DFT results

formula	symmetry	method	remark	result
ordered Hg0.8Mg0.2S	R3m	HISS	-	theoretical smallest direct gap 1.175 eV
CoNiCu	Imm2	GGA-PBEsol	without LO-TO splitting	highest zone-center phonon 268 cm-1